r2SCAN+rVV10 run on hydroxylated rutile-phase SnO2(110) with 4.7 on-top OH and 4.7 bridging OH per square nanometre, Ga atom (in C2H5Ga; bonded to C, and to 4 O of the surface) of the adsorbed product of the step O-H* + O-GaEt2* → (O)2GaEt* + C2H6 (earlier: GaEt3 binds at O-H and loses Et as C2H6), coverage = 0.78/nm2 (remark: the product may have lower forms) finished: interatomic distance between bonded Ga and C atoms = 1.96 Å, shortest Ga–O bond length to the surface = 2.04 Å, d_max(Ga–O) to the surface = 2.17 Å, z coordinate relative to the highest non-hydrogen atom of the slab without adsorbate = 0.3 Å
r2SCAN+rVV10 run on hydroxylated α-Al2O3(0001), with 15.3 bridging OH per nm², Ga atom (in C2H5Ga; bonded to C, and to 3 O of the surface) of the adsorbed product of the step O-H* + O-GaEt2* → (O)2GaEt* + C2H6 (earlier: GaEt3 binds at O-H and loses Et as C2H6), coverage 0.73 per nm² (remark: the product may have lower forms) finished: interatomic distance between bonded Ga and C atoms = 1.96 Å, shortest Ga–O bond length to the surface = 1.79 Å, d_max(Ga–O) to the surface = 2.04 Å, z coordinate relative to the highest non-hydrogen atom of the slab without adsorbate = 0.8 Å